Simulation summary

At the DFT (PBEsol) level, CuCoZnGa (F-43m) (remark: without LO-TO splitting) shows a highest zone-center phonon of 225 cm⁻¹.